TPSS predicts that BaPdMnGa [#160] has a DOS within ~0.2 eV of EF of 0.708 states/eV per atom, an average vF of 2.886 10⁵ m/s, a spin polarization around the Fermi energy of -22.99 % and a largest on-site spin moment of 3.673 Bohr magnetons.